DFT results

- BSi2As (I-42d), +1% biaxial strain in the (100) plane: DFT-LDA ΔE vs. the undeformed cell 2.126 meV per atom, average in-plane stress (tensile positive) 2.157 GPa
- Ga2BP3 (P3m1), -1.2% uniaxial strain along [0001]: DFT (PBEsol) ΔE vs. the undeformed cell 1.817 meV per atom, applied uniaxial stress (σ > 0 for tension) -2.664 GPa
- trigonal Ga4In2PSb5 (#156), +2.4% biaxial strain in the (11-20) plane, other dimensions held: DFT (r2SCAN) ΔE vs. the undeformed cell 12.48 meV per atom, average in-plane stress (tensile positive) 2.700 GPa
- rhombohedral GaBAs2 (#160), +1% biaxial strain in the (10-10) plane, other dimensions held: DFT (r2SCAN) ΔE vs. the undeformed cell 2.707 meV per atom, average in-plane stress (tensile positive) 2.367 GPa
- monoclinic ordered Cs0.5Rb0.5BiS2 (#5), +3.6% shear strain between [100] and [010]: rev-vdW-DF2 ΔE vs. the undeformed cell 1.218 meV per atom, shear stress component 0.313 GPa
- HgPtCl6 (C2/m), -1.5% uniaxial strain along [001]: MACE-MPA-0+D3(BJ) (machine-learned potential) ΔE vs. the undeformed cell 0.445 meV per atom, applied uniaxial stress (σ > 0 for tension) -0.394 GPa
- Si2CN4 (Aea2), +1.5% shear strain between [001] and [100]: DFT-LDA ΔE vs. the undeformed cell 0.763 meV per atom, shear stress component 1.229 GPa
- rhombohedral Al4C3 (#166), -2% biaxial strain in the (10-10) plane: DFT (PBEsol) ΔE vs. the undeformed cell 10.89 meV per atom, average in-plane stress (tensile positive) -7.635 GPa
- Y2CN2O2 (P-3m1), -1.5% biaxial strain in the (0001) plane: DFT (r2SCAN) ΔE vs. the undeformed cell 4.780 meV per atom, average in-plane stress (tensile positive) -3.578 GPa
- cubic FrCdCl3 (#221), +1.5% shear strain between [110] and [001]: DFT (r2SCAN) ΔE vs. the undeformed cell 0.335 meV per atom, shear stress component 0.243 GPa
- wurtzite ZnS (#186), +1.2% uniaxial strain along [11-20]: DFT-LDA ΔE vs. the undeformed cell 0.818 meV per atom, applied uniaxial stress (σ > 0 for tension) 1.141 GPa
- kesterite-type Cu2ZnSnS4, +1.2% biaxial strain in the (001) plane: DFT (PBEsol) ΔE vs. the undeformed cell 1.474 meV per atom, average in-plane stress (tensile positive) 1.005 GPa
- trigonal In3NAs2 (#156), +1% biaxial strain in the (10-10) plane: PET-MAD-S 1.6 (machine-learned potential) ΔE vs. the undeformed cell 1.939 meV per atom, average in-plane stress (tensile positive) 1.231 GPa
- monoclinic WMo2STe3Se2 (#8), +1.5% biaxial strain in the (001) plane: BEEF-vdW ΔE vs. the undeformed cell 5.164 meV per atom, average in-plane stress (tensile positive) 2.265 GPa
- B3 BeTe, +0.5% biaxial strain in the (111) plane: PET-OMAD-S+D3(BJ) (machine-learned potential) ΔE vs. the undeformed cell 0.460 meV per atom, average in-plane stress (tensile positive) 0.707 GPa
- Heusler ScCu2In (Fm-3m), +2% biaxial strain in the (001) plane, other dimensions held: CHGNet 0.3.0 (machine-learned potential) ΔE vs. the undeformed cell 6.539 meV per atom, average in-plane stress (tensile positive) 2.886 GPa
- Ca3Cu2Zn2P4 (P-3m1), -4.5% uniaxial strain along [0001], other dimensions held: PET-MAD-S 1.6 (machine-learned potential) ΔE vs. the undeformed cell 13.54 meV per atom, applied uniaxial stress (σ > 0 for tension) -5.314 GPa
- chalcopyrite MgSiP2, -2% uniaxial strain along [110]: DFT (r2SCAN) ΔE vs. the undeformed cell 2.316 meV per atom, applied uniaxial stress (σ > 0 for tension) -1.789 GPa
- tetragonal SrNi2Si2 (#139), -3.6% biaxial strain in the (001) plane, other dimensions held: MACE-MPA-0 (machine-learned potential) ΔE vs. the undeformed cell 26.86 meV per atom, average in-plane stress (tensile positive) -7.747 GPa
- trigonal LiIrTe2 (#164), +2.25% shear strain between [11-20] and [1-100]: r2SCAN+SOC ΔE vs. the undeformed cell 1.845 meV per atom, shear stress component 1.188 GPa
- beta-Ga2O3 (#12), -1.5% biaxial strain in the (001) plane: PET-OMAD-S (machine-learned potential) ΔE vs. the undeformed cell 4.521 meV per atom, average in-plane stress (tensile positive) -4.626 GPa
- beta-NaS (#194), +2% biaxial strain in the (0001) plane: DFT-LDA ΔE vs. the undeformed cell 3.533 meV per atom, average in-plane stress (tensile positive) 1.587 GPa
- tetragonal BaPbO3, +1% biaxial strain in the (100) plane: DFT (r2SCAN) ΔE vs. the undeformed cell 1.983 meV per atom, average in-plane stress (tensile positive) 1.974 GPa
- tetragonal ordered Cs0.5Rb0.5CdP (#99), +1.6% biaxial strain in the (001) plane: DFT-LDA ΔE vs. the undeformed cell 2.783 meV per atom, average in-plane stress (tensile positive) 1.086 GPa
- 2H-SnS2 (P-3m1), +3.6% shear strain between [0001] and [11-20]: PET-OMat-S+D3(BJ) (machine-learned potential) ΔE vs. the undeformed cell 0.639 meV per atom, shear stress component 0.242 GPa
- rhombohedral ordered SnS0.2Se0.6Te0.2 (#160), +0.75% uniaxial strain along [0001]: DFT (r2SCAN) ΔE vs. the undeformed cell 0.073 meV per atom, applied uniaxial stress (σ > 0 for tension) 0.163 GPa
- rhombohedral ordered In0.5Ga2.5BSb4 (#160), -3% uniaxial strain along [11-20]: DFT (PBEsol) ΔE vs. the undeformed cell 6.534 meV per atom, applied uniaxial stress (σ > 0 for tension) -2.534 GPa
- rhombohedral Cd4BeTe5 (#160), +2% uniaxial strain along [0001]: DFT (PBEsol) ΔE vs. the undeformed cell 2.432 meV per atom, applied uniaxial stress (σ > 0 for tension) 1.246 GPa
- trigonal ScTlSnBr6 (#149), +0.75% uniaxial strain along [1-100]: DFT (PBEsol) ΔE vs. the undeformed cell 0.067 meV per atom, applied uniaxial stress (σ > 0 for tension) 0.084 GPa
- trigonal Hf2SnS4Se2 (#164), +5.4% shear strain between [0001] and [1-100]: r2SCAN+D3(BJ) ΔE vs. the undeformed cell 1.501 meV per atom, shear stress component 0.339 GPa
- cubic LiTiRhPb (#216), -0.5% uniaxial strain along [001]: DFT (r2SCAN) ΔE vs. the undeformed cell 0.107 meV per atom, applied uniaxial stress (σ > 0 for tension) -0.428 GPa
- rhombohedral Ba3Lu4O9 (#146), +1.5% uniaxial strain along [1-100], other dimensions held: DFT (r2SCAN) ΔE vs. the undeformed cell 2.366 meV per atom, applied uniaxial stress (σ > 0 for tension) 3.097 GPa